Calculated properties

* Sr2Mo2NO5 (space group #123): vdW-DF3-opt1 theoretical E_gap 0.00 eV